In3BP4 [R3m, No. 160] was studied in LDA, where its theoretical band gap equals 0.00 eV.
MgCdZn4O6 (magnesium cadmium zinc oxide) [P3, No. 143] (biaxial ε_∥ = -1.5%, (0001) plane) was studied in HSE06, where its lattice constant a equals 5.668 Å, its lattice constant c equals 5.371 Å, its density equals 5.493 g/cm³, its mean distance to the nearest neighbour equals 1.979 Å, its shortest distance from O to its first shell of neighbours equals 1.932 Å and its longest distance from O to its first shell of neighbours equals 2.222 Å.
NiCuF6 [R-3] was studied in LDA (remark: doubtful: it includes the strain energy of another functional's geometry), where its formation energy equals -1.65 eV/atom.
Within rev-vdW-DF2, Nb2ZrSeTe5 [P3m1, No. 156] (biaxial ε_∥ = -1.2%, (0001) plane) is found to have a volume of 26.3 Å³/atom.